Simulation summary

With r2SCAN meta-GGA, we obtain for D024 ZrPd3 (space group P63/mmc) a ρ of 10.65 g/cm³, an energy relative to competing phases of -140 meV/atom, an E_coh per atom of 5.34 eV per atom and a D(EF) of 0.19 per eV per atom.